Compound, Case, Theory, Remark, Projectile–nearest-atom separation at 48.7 fs [Å], Projectile–nearest-atom separation at 58.9 fs [Å], Projectile–nearest-atom separation at 79.7 fs [Å], Projectile–nearest-atom separation at 96.3 fs [Å], Projectile–nearest-atom separation at 110.6 fs [Å], Projectile–nearest-atom separation at 138.8 fs [Å]
Si(100)-(2×1):Br with one Br per dimer Si atom, "one impact of a neutral 5 eV F atom, straight down the normal, aimed 0.93 Å off the Br atom sitting 2.1 Å above the top and 0.70 Å off the Si atom at the top, slab at 0 K, depth measured downward from the host's highest atom, negative above", r²SCAN molecular dynamics, "one trajectory, not a mean", 2.44, 2.59, 1.90, 1.75, 2.47, 3.44